First-principles data

SnO₂ with an amorphous structure, one Ar atom by r2SCAN+rVV10 (remark: not checked against measurements; a learned potential made the glass) → median over 5 cells of the minimum solution energy (relative to the free gas, negative if bound) 1.86 eV, ZPE-corrected solution energy at the most stable site (relative to the free gas, negative if bound, median of 5 cells) 1.89 eV
TiSi₂O₆ with an amorphous structure, one Kr atom by rev-vdW-DF2 on r2SCAN+rVV10 geometries (remark: not checked against measurements; a learned potential made the glass; in some cells counted from a lower form of the glass) → median over 5 cells of the minimum solution energy (relative to the free gas, negative if bound) -0.21 eV
Ga₂O₃ with an amorphous structure, one Kr atom by r2SCAN+rVV10 (remark: not checked against measurements; a learned potential made the glass) → median over 5 cells of the minimum solution energy (relative to the free gas, negative if bound) 1.20 eV, ZPE-corrected solution energy at the most stable site (relative to the free gas, negative if bound, median of 5 cells) 1.23 eV
a-SiOₓ (x = 1.75, Si₄₀O₇₀ model), one NH3 molecule by r2SCAN+rVV10 (remark: not checked against measurements; the glass is a bond-switching model) → median over 5 cells of the minimum solution energy (relative to the free gas, negative if bound) -0.69 eV, ZPE-corrected solution energy at the most stable site (relative to the free gas, negative if bound, median of 5 cells) -0.57 eV
As₂Se₃ with an amorphous structure, one He atom by r2SCAN+rVV10 (remark: not checked against measurements; a learned potential made the glass) → median over 5 cells of the minimum solution energy (relative to the free gas, negative if bound) 0.02 eV, ZPE-corrected solution energy at the most stable site (relative to the free gas, negative if bound, median of 5 cells) 0.05 eV
organosilicate glass (SiCOH) with one methyl group to each Si (modelled as Si22C22O33H66), one NO molecule by r2SCAN on r2SCAN+rVV10 geometries (remark: not checked against measurements; the glass is a bond-switching model; the search can miss sites where the gas takes an electron or reacts) → median over 5 cells of the minimum solution energy (relative to the free gas, negative if bound) -0.08 eV